First-principles data

Crystal & Case & Functional & Remark & Result \\
\hline
amorphous In-Ga-O with In:Ga = 1:5 & O atom (bonded to 3 Ga; 2.78 Å from the defect) at an O vacancy holding one H (charge -1; as H on metal; the missing O was bonded to 1 In and 2 Ga; nearest metals Ga at 1.7 Å, In at 1.9 Å, Ga at 2.1 Å, Ga at 3.1 Å and Ga at 3.6 Å) & LAK on r2SCAN geometries & such values missed their lab check; a learned potential made the glass; metals trap two of the electrons, and in HSE06 such forms are almost never as stable as charge +1 & oxygen-17 quadrupolar coupling C_Q 4.27 MHz \\
amorphous In-Ga-O with In:Ga = 2:1 & O atom (bonded to 1 In and 2 Ga; to 2 In and 2 Ga without the defect; 3.35 Å from the defect) at an O vacancy with one H 2.6 Å away (charge -1; as H on metal; the missing O was bonded to 3 In and 1 Ga; the metals nearest to the vacant site are In at 1.7 Å, Ga at 2.2 Å, In at 2.2 Å, Ga at 2.5 Å and Ga at 3.5 Å) & r2SCAN meta-GGA & such values missed their lab check; a learned potential made the glass; metals trap two of the electrons, and in HSE06 such forms are almost never as stable as charge +1 & oxygen-17 quadrupolar coupling C_Q 5.00 MHz; EFG asymmetry parameter η 0.41 \\